methylated amorphous SiO2 with 2.8 Si-CH3/nm² and 1.4 OH/nm² (model of SiOCH), (benzene)(1,3-cyclohexadiene)ruthenium adsorbed on a full inhibitor layer of acetic acid (bound by AcOH + OH* → C2H3O2* + H2O; 0.7 per nm²), 1.45 nm² cell
functional: HSE06-D3(BJ)//r2SCAN+rVV10
remark: not checked against measurements; one patch of a glass that a learned potential made; the slab may have a lower form
molecular adsorption energy (negative if bound): -0.70 eV

SiOC(CF3)(CHC(CF3)(O)) adsorbed on the Ir(111) surface
functional: optB88-vdW//rev-vdW-DF2
remark: the same calculation in rev-vdW-DF2 missed its lab check; some starts fell apart, so it may be short-lived
E_f vs. H2O(g), CH4(g), SiH4(g), HF(g) and H2(g): 6.45 eV

Al_Ga defect near the interface between amorphous HfO2 and the amorphous InGa3Zn2O8 beneath it, 3.0 Å into the amorphous InGa3Zn2O8 from interface 1
functional: HISS
remark: one site in one model; shallow levels aren't counted
stable charge state q for any E_F in the a-InGa3Zn2O8 gap: 0.00 e

unsupported 3-cation-layer HfO2 (110) slab cleaved from the monoclinic P21/c phase, bare
functional: r2SCAN+rVV10
remark: not checked against measurements; it may have no barrier to the lower form; only metastable; the k-mesh can miss a band edge
ionization energy of the surface with the higher vacuum level: 5.51 eV
ionisation energy I measured to the lower of the slab's two vacuum levels: 5.39 eV
higher-vacuum-level-side electron affinity: 1.96 eV
lower-vacuum-level-side electron affinity: 1.85 eV
calculated energy gap (counting any surface states): 3.55 eV

amorphous InGaZnO4 with a low mass density of 4.75 g cm⁻³, O atom (bonded to 2 In and 1 Ga; 3.79 Å from the defect) at an O vacancy holding two H (charge +2; as one H on metal and a hydroxyl; the missing O was bonded to 1 In and 3 Zn; nearest metals Zn at 1.9 Å, In at 1.9 Å, Zn at 2.0 Å, Zn at 3.1 Å and Zn at 3.2 Å)
functional: r²SCAN
remark: such values missed their lab check; a learned potential made the glass
¹⁷O quadrupolar coupling constant C_Q: 5.85 MHz
quadrupolar asymmetry parameter η_Q: 0.12

reaction 3 RhCp(CO)2(g) + 8 SiH2I2(g) → Rh3Si4(s) + 3 CpH(g) + 4 SiI4(g) + 6 CO(g) + 13/2 H2(g)
functional: ωB97M(2) with measured sublimation enthalpies and rev-vdW-DF2's formation energy of the solid
remark: the same calculation in ωB97M-V missed its lab check
ΔH_298K for the reaction: -2.45 eV

Si (silicon), divacancy, charge -1, spin 1/2, about Cs symmetry, nucleus: Si with 3 Si at 2.36 to 2.40 Å, 3.58 Å from the atom with the most spin, mean of 2 alike
functional: HSE
remark: the ground state is unsure; may not be the lowest state of this charge; may be spin-contaminated; not the lowest state that a search found; the isotropic part lacks core polarization
²⁹Si A-tensor principal component of least magnitude: -368 MHz
middle principal silicon-29 HFC value by magnitude: -370 MHz
largest-magnitude principal component of A(²⁹Si): -430 MHz

gaseous SnCl2Br2⁻, doublet, anion of: dibromodichlorotin
functional: ωB97X-D3(BJ)
ZPE correction: 0.086 eV
min. harmonic vib. freq.: 37 cm^-1
highest ν_harm: 328 cm^-1